Calculated properties

When the MgCuP(110) surface (space group F-43m) (d_slab = 6.1 Å) is calculated with DFT-LDA (remark: doubtful: it includes the strain energy of another functional's geometry), the surface energy σ is 0.95 J/m^2.
When Ni4Au2Sn7 (space group C2/m) is calculated with DFT (PBEsol), the V/N is 19.0 A^3/atom.
We ran HSE06 hybrid DFT on Lu_Sr in cubic antiperovskite Sr3SnO (1/24 substitution) and found that its theoretical energy gap between occupied and unoccupied states is 0.000 eV.
We ran MACE-MPA-0 (machine-learned potential) on TiMoAl4 (space group Imma) and found that its Voigt–Reuss–Hill shear modulus is 65.68 GPa, its VRH Young's modulus is 170.0 GPa, its Poisson's ratio (Voigt–Reuss–Hill average) is 0.294, its polycrystalline longitudinal sound velocity is 7.043 km s⁻¹, its speed of sound (shear waves, polycrystal) is 3.804 km s⁻¹ and its Debye temperature from elastic wave velocities is 508.6 K.
We ran DFT (PBEsol) on V_Si× in TiSiC2 (space group P-4m2) (supercell size: 32 atoms) (remark: doubtful: the moment doesn't fit the electron count, so bands are partly filled on this k-mesh) and found that its total magnetization of the cell is 0.863 Bohr magnetons and its maximum site-projected spin moment is 0.085 Bohr magnetons.
When the In2GaPSb2(11-20) surface (space group P3m1) (d_slab = 8.7 Å) is calculated with DFT (PBEsol), the EA is 3.96 eV.
We ran r2SCAN meta-GGA on the Co3Al(110) surface (space group Fm-3m) (d_slab = 5.9 Å) and found that its surface energy σ is 2.23 J/m^2.
When Al substituting for Ge (site 3 of 3) in Sn3Ge3Se2Te4 (space group P1) (1 in 6) is calculated with optB88-vdW, the theoretical energy gap between occupied and unoccupied states is 0.000 eV.
When Bi substituting for Te in BeCu2SiTe4 (space group I-42m) (1 in 16) is calculated with HSE06 hybrid DFT (remark: doubtful: it includes the strain energy of another functional's geometry), the ΔE_sub is 1.48 eV.
When the La3ZnIn2(110) surface (space group P4/mmm) (d_slab = 8.0 Å) is calculated with r2SCAN meta-GGA, the surface energy σ is 0.86 J/m^2.
When the In5N3As2(11-20) surface (space group R-3m) (d_slab = 6.9 Å) is calculated with r2SCAN+D4 (remark: doubtful: it includes the strain energy of another functional's geometry), the surface energy σ is 0.71 J/m^2.
When the InGa4As4Sb(100) surface (space group Imm2) (d_slab = 4.1 Å) is calculated with DFT (PBEsol), the theoretical Eg^dir is 0.957 eV.
When the NbCoAs(010) surface (space group Pnma) (d_slab = 5.6 Å) is calculated with HSE06 hybrid DFT, the work function Φ is 4.40 eV.
We ran HISS on an isolated sheet of H4NI (space group P4/nmm) (N = 2 layers) and found that its theoretical Eg^dir is 5.541 eV.
We ran DFT (PBEsol) on LaAu7Zn5 (space group C2) and found that its electronic density of states near the Fermi level (within about 0.4 eV) is 0.362 states/eV per atom.
We ran HSE06 hybrid DFT on Pt2Zn3Sn2 (space group P63/mmc) and found that its electronic density of states near the Fermi level (within about 0.4 eV) is 0.232 states/eV per atom.